DFT results

amorphous In-Ga-Zn-O (In:Ga:Zn = 1:3:6), O atom (bonded to 1 In and 2 Ga; 3.95 Å from the defect) at interstitial H (charge +1; as a hydroxyl; nearest metals Ga at 2.4 Å, Zn at 2.4 Å, Ga at 2.6 Å, In at 2.9 Å and Ga at 3.1 Å) by HSE06 on r²SCAN geometries (remark: such values missed their lab check; a learned potential made the glass) → ¹⁷O quadrupole coupling C_Q (eQV_zz/h) 4.90 MHz
bare W(110), reaction [C4H10N]* + MoCl5 → Cl* + [C4H10N]MoCl4* at a full inhibitor layer of butylamine (bound by BuNH2 → C4H10N* + ½ H2; 6.1 per nm²), less one molecule per cell,, 1.48 nm² cell by r²SCAN+rVV10 → transition-state Mo–N distance (reacting atoms) 2.66 Å, transition-state Mo–Cl distance (reacting atoms) 2.79 Å, transition-state Cl–W distance (reacting atoms) 2.56 Å
NiSi (Pnma), free-standing 1.67 nm thick (001) film, 24 atomic layers, both faces Si-terminated and cut 0.59 Å above the next Ni layer, 300 K, current along [010] by DFT-r2SCAN (remark: not checked against measurements; a slightly lower magnetic state may exist) → conductance per unit width in the ballistic limit 11.3 G₀/nm, Sharvin conductance per unit area 0.524 ×10¹⁵ S/m², area-normalized ballistic conductance relative to bulk 0.925, relative conductivity σ/σ_bulk (constant-τ approximation, same τ for both) 0.773
AlCl₃(ads) on Al-terminated CuAl₂(001), θ phase by r²SCAN+rVV10//rev-vdW-DF2 (remark: the same calculation in rev-vdW-DF2 missed its lab check) → adsorption energy (negative values indicate binding) -1.80 eV, formation energy referenced to solid Al and gas-phase HCl and H₂ -4.93 eV
gas-phase reaction MgCl(SMe) → MgCl + SMe by a collision-limit estimate on r²SCAN-D4//PBE0-D3(BJ) (remark: not checked against measurements) → log10(k∞,max/s⁻¹) at 200 °C -15.1, log10(k∞,max/s⁻¹) at 300 °C -9.5, log10(k∞,max/s⁻¹) at 400 °C -5.5
free-standing (111) slab of polar orthorhombic (Pca21) HfO₂ with 2 cation layers, c is the polar axis, 4 O per 45 Å² exchanged for F on each surface (2 F per O), faces assigned from the as-cleaved polarization by HSE06 on r²SCAN+rVV10 geometries (remark: not checked against measurements; the film left that phase as it relaxed, and what it became depends on the search; the phase may yet survive in DFT) → excess energy normalised to surface area, averaged over both sides, taking the crystal and free HF and H₂O at 0 K as zero -0.891 J/m2, excess energy over the bulk monoclinic (P21/c) polymorph and free HF and H₂O molecules at 0 K -552.0 meV per cation, E_sub per substitution of 2 F for one O on the pristine slab, using HF and producing H₂O (negative when energetically favoured) -1.483 eV, vacuum level of the positively polarized surface relative to the negatively polarized surface -0.27 eV
amorphous In-Ga-Zn-O (In:Ga:Zn = 4:2:3), O atom (of a hydroxyl; neighbours Ga at 1.87 Å (which has 4 O), Zn at 1.96 Å (4 O); H at 0.999 Å; 1.0 Å from the defect) at interstitial H (charge -1; as a hydroxyl; nearest metals Ga at 2.4 Å, Zn at 2.6 Å, Zn at 2.8 Å, In at 2.9 Å and Ga at 3.0 Å) by LAK on r²SCAN geometries (remark: such values missed their lab check; a learned potential made the glass; metals trap two of the electrons, and in HSE06 such forms are almost never as stable as charge +1) → ¹⁷O quadrupole coupling C_Q (eQV_zz/h) 5.13 MHz, electric-field-gradient (EFG) asymmetry η 0.81
Cl-covered Nb(110) (3.3 Cl atoms per nm² on the terrace), etch step *NbCl4 + *Cl → NbCl5(g) (the Nb is an adatom, and takes Cl from the terrace), 1.23 nm² surface cell by r²SCAN+rVV10 → ZPE correction to ΔEr to the separated products -0.02 eV
amorphous SiO2 with 4.1 OH per nm², Mo(C6H6)2 adsorbed on a full inhibitor layer of (dimethylamino)trimethylsilane (bound by SiMe3(NMe2) + H* → SiC3H9* + C2H7N; 2.8 per nm²), 1.45 nm² cell by HSE06-D3(BJ)//r²SCAN+rVV10 (remark: not checked against measurements; a structure isn't fully relaxed; one patch of a glass that a learned potential made; the slab has a lower form) → non-dissociative adsorption energy (negative if bound) -0.65 eV
interstitial O near the interface of ZrO₂/SiO₂ on Si(001), 3.2 Å into the amorphous ZrO2 from interface 3, the second interface of SiO2 with ZrO2, bonded to 3 Zr at charge -2 by DFT-HSE06 (remark: one site in one model) → total spin magnetization in charge state -2 0.00 μB, shortest bond length of the O atom, to Zr, charge state -2 2.034 Å, IAO charge on the oxygen atom (q = -2) -0.83 e
amorphous In-Zn oxide (In:Zn = 1:1), Zn atom (bonded to 4 O; 3.84 Å from the defect) at interstitial H (charge -1; as H on metal; nearest metals In at 2.0 Å, In at 2.0 Å, Zn at 2.8 Å, In at 2.9 Å and In at 3.8 Å) by LAK on r²SCAN geometries (remark: such values missed their lab check; a learned potential made the glass; usually not the lowest form at this charge) → C_Q (e²qQ/h) of ⁶⁷Zn -23.3 MHz
diamond cubic Si (Fd-3m), interstitial Li next to interstitial O, charge +1, Cs symmetry, local vibrational mode: the 2nd highest of 4 by DFT-r2SCAN → fraction of the mode's kinetic energy on a Si atom 1.65 Å from the defect's O atom (larger fraction of 2 such atoms) 0.44, mode KE fraction on one Si at 1.65 Å from defect O (lower of 2 values) 0.39, kinetic energy distribution (KED) fraction for the Li atom in the defect 0.10
(Li, Ti)-codoped w-AlN with Li on 4.17% and Ti on 8.33% of cation sites, zero stress, one Al₄₂Ti₄Li₂N₄₈ special quasirandom structure (SQS) by DFT-HSE06 → static dielectric tensor component ε11 = ε22 at constant strain (3 ∥ c) 8.50, static dielectric constant along c at fixed strain 10.46
free-standing (001) slab of polar orthorhombic (Pca21) ZrO₂ with 6 cation layers, polar axis along c, 1×2 supercell (53 Å²) with 2 OH⁻ adsorbed on the positive surface and 2 H⁺ on the negative, 1 Si substituting for Zr in the positive surface's outermost cation layer by r²SCAN+rVV10 (remark: not checked against measurements) → average effective coordination number (ECN) of silicon atoms 4.0, average bond length around silicon 1.665 Å, ⟨q_Bader⟩ of Si 3.18 e, mean Δ(bond vector) far from dopants 0.01 Å
β-Si3N4(0001) with 6.0 NH2 and 6.0 NH per nm², after adsorbing 1.3 HCl per nm², 1.50 nm² cell by r²SCAN+rVV10 → surface-modification-induced change in vacuum level relative to the electrostatic potential at the slab center 1.72 eV
2H-aluminum nitride, Wᵢ by DFT-r2SCAN (remark: the guest may have taken a host atom's site) → Bader charge of the W atom in charge state +5 2.25 e, Bader charge of the W atom in charge state +4 1.85 e
single interstitial Zn atom in a-Si₃N₄, defect charge +2, EF at mid-gap, mean over cells (lowest-energy site in each) by r²SCAN+rVV10 on r²SCAN geometries (remark: not checked against measurements; a learned potential made the glass; the guest binds to a flaw of the glass in some cells) → heat of solution relative to bulk Zn 1.36 eV, dissolution energy with respect to a free Zn atom -0.33 eV
Ru2Al3 (I4/mmm), N trapped at a vacancy of Ru by DFT-r2SCAN (remark: not checked against measurements) → log10 of the vacancy-to-host-atom ratio at which half of the nitrogen is trapped at 100 °C -15.5, log10 of the vacancy-to-host-atom ratio at which half of the nitrogen is trapped at 400 °C -8.8, log10 of the vacancy-to-host-atom ratio at which half of the nitrogen is trapped at 800 °C -5.7
H₂PO₄⁻-promoted Si–O bond hydrolysis of the SiO₂ cluster model SiF₃-OSiH₃ in water, explicit solvation by 3 further H2O, 1 mol dm⁻³ etchant, by an associative mechanism by LC-ωPBE-D3(BJ)/SMD//B3LYP-D4 (remark: this method missed its lab check) → Gibbs energy change ΔG for forming the prereaction complex from the separated reactants at 25 °C 20.9 kJ/mol, G(TS1) − G(separated reactants) for Si–O formation at 25 °C 29.9 kJ/mol, Gibbs energy change from the separated reactants to the first intermediate (adduct) at 25 °C -1.9 kJ/mol, G_rel of intermediate 2 (adduct, 25 °C, reference: reactants at infinite separation) -17.4 kJ/mol, Gibbs free energy of the third intermediate (adduct) relative to the separated reactants at 25 °C 10.1 kJ/mol, G_rel of the 4th TS (Si–O bond-breaking step, 25 °C, separated reactants as reference) 34.2 kJ/mol
polar orthorhombic HfO₂ (space group 29) with cation-site Mg at 3.12% and compensating O vacancies on 1.56% of the O sublattice, in-plane cell vectors of the polar phase's (111) plane scaled by +2% biaxial strain, own orientation of lowest energy, one special quasi-random Hf₃₁MgO₆₃ cell by DFT-PBEsol (remark: not checked against measurements) → shortest pseudocubic lattice parameter 5.060 Å, intermediate pseudo-cubic cell parameter 5.081 Å, pseudocubic long-axis length 5.271 Å
Al₂Y (Fd3̄m), 0.2 atomic percent excess aluminum by r²SCAN + transition-state theory with r²SCAN vibrations (remark: this method missed its lab check on diffusion in compounds; a lower path may exist) → activation energy for net-transport (not tracer) diffusion of Al at 300 °C 2.13 eV, log₁₀(D / cm² s⁻¹) for net Al transport at 100 °C (non-tracer) -35.9, log₁₀(D / cm² s⁻¹) for net Al transport at 300 °C (non-tracer) -25.8, log₁₀(D / cm² s⁻¹) for net Al transport at 400 °C (non-tracer) -23.0, pre-exponential factor of the net-transport (not tracer) diffusion coefficient of Al 8e-08 cm²/s, activation volume describing the pressure dependence of the net-transport, non-tracer diffusivity of Al 1.15 atomic volumes
an isolated pair of neutral H and Ag atoms, lowest electronic state found, classical scattering by the repulsive part of the potential, Ag striking H at rest, by laboratory energy by scalar-relativistic r²SCAN (remark: not checked against measurements) → nuclear contribution to the stopping cross section at 10801 eV 203 eV Å², nuclear contribution to the stopping cross section at 32404 eV 304 eV Å², nuclear contribution to the stopping cross section at 108012 eV 372 eV Å², nuclear contribution to the stopping cross section at 324036 eV 357 eV Å²
Mo(110)-(2×1) with 0.5 ML of O in threefold hollow sites, surface Mo atom (bonded to O and 10 Mo, and to O of the adsorbate; 1.1 Å below the adsorbate-free surface's top heavy atom) beside reacted acetylacetone (enol) (split into C5H7O2 (on Mo) and H (on Mo)), surface coverage 0.89 nm⁻² by r²SCAN ΔSCF on r²SCAN+rVV10 geometries (remark: its lab check passed, but had no case like this; other products may be lower) → Mo 3d5/2 core-level binding energy relative to EF (calibrated against one experimental peak) 228.15 eV, molybdenum 3d5/2 core-electron binding energy shift (ΔCEBE) from the same level in the substrate 0.25 eV, initial-state contribution to the Mo 3d5/2 core-level shift relative to the substrate peak 0.39 eV, relaxation contribution to the Mo 3d5/2 chemical shift with respect to the substrate peak -0.14 eV
*SiBrCl₂ → *SiBrCl + *Cl on NbSi₂(101̄2) (Si-terminated) by rev-vdW-DF2 → r(Cl···Si) of the scissile bond in the transition structure 2.41 Å, TS imaginary mode frequency with a frozen slab (absolute value) 27 cm-1, Bader charge on the adsorbate in the transition state (net) -0.64 e, E_ZPE(TS) − E_ZPE(IS) -0.01 eV
amorphous MoO₃, OH coverage 4.1 nm⁻² (native MoOx model), reaction C6H6N* + H* → aniline at a full inhibitor layer of aniline (bound by aniline + OH* → C6H6N* + H2O; 2.7 per nm²), 1.46 nm² supercell by rev-vdW-DF2//r²SCAN+rVV10 (remark: r2SCAN+rVV10 missed its lab check on layers' densities and losses; a structure isn't fully relaxed; one patch of a glass that a learned potential made) → E_rxn, separated final state 0.75 eV
a-WO₃ (4.1 OH/nm², model of W native oxide) vs. a-SiO₂ (4.1 OH/nm²), initial uptake of bis(tert-butylimido)bis(dimethylamido)molybdenum with no inhibitor, precursor gas at 10 Pa by transition-state theory on r²SCAN+rVV10 (no better than guessing on published processes) (remark: this method missed its lab check on sticking probabilities; first steps on ideal surfaces, not a film's selectivity; one patch of a glass that a learned potential made; the slab has a lower form; this approach missed its lab check on selectivity; uptake on SiO2 may be too high; uptake on oxidised W may be too high) → log₁₀ of the uptake selectivity ratio, oxidized W over SiO₂, at 150 °C 0.0, log₁₀ of the uptake selectivity ratio, oxidized W over SiO₂, at 250 °C 0.0, log₁₀ of the uptake selectivity ratio, oxidized W over SiO₂, at 350 °C 0.0
gas-phase dissociative electron attachment e⁻ + Ta(NtBu)(NMe2)3 → Ta(NMe2)3 + NtBu⁻ by B2GP-PLYP-D3(BJ)//ωB97X-D3(BJ) (remark: not checked against measurements) → 0 K thermochemical threshold energy 6.18 eV
Gd-substituted wurtzite Al₀.₆₇Sc₀.₃₃N (16.7% cation-site substitution), zero stress, one Al₂₄Sc₁₆Gd₈N₄₈ special quasirandom structure (SQS) by DFT-PBEsol → longitudinal wave velocity along the c axis at constant electric displacement 6.91 km s⁻¹
AlN:Ca,O (rock salt, Ca cation fraction 4.17%, O anion fraction 4.17%), zero stress, one Al₄₆Ca₂N₄₆O₂ special quasirandom structure (SQS) by DFT-r2SCAN (remark: the same calculation in r2SCAN+rVV10 missed its lab check) → energy relative to the wurtzite phase 358.6 meV per formula unit
polar orthorhombic (Pca21) ZrO2 with Ba on 3.12% of the cation sites and compensating vacancies on 1.56% of the O sites, (001) film at +3% biaxial strain, one quasi-random Zr31BaO63 cell, single domain, axis 1 the long one and 3 along the polarization as counted from fluorite by DFT-PBEsol (remark: not checked against measurements) → elastic stiffness C11 126 GPa, elastic stiffness C22 288 GPa, elastic stiffness C33 294 GPa, elastic stiffness C23 86 GPa, elastic stiffness C13 36 GPa, elastic stiffness C12 12 GPa
C (Fd-3m), Ce on C's site, neutral, 1e20 defects/cm³, 300 K, relaxation-time approximation by HSE06 (partly with r²SCAN force constants) + T-matrix and Boltzmann transport (remark: the same calculation in r2SCAN missed its lab check; from a small supercell, whose images affect the defect strongly) → frequency below which phonons carry 50% of the heat 12 THz, Λph at 50% cumulative κph 140 nm
the gas-phase oxidative addition Mo(CO)5 + CH4 → MoH(CH3)(CO)5 by transition-state theory with Eckart tunneling on ωB97M-V//ωB97X-D3(BJ) (remark: this method missed its lab check on rates; may be far slower at low pressure) → log₁₀ reaction probability per collision (100 °C, high-pressure limit) -16.6, log₁₀ reaction probability per collision (200 °C, high-pressure limit) -13.7, log₁₀ reaction probability per collision (300 °C, high-pressure limit) -11.8, log₁₀ reaction probability per collision (400 °C, high-pressure limit) -10.5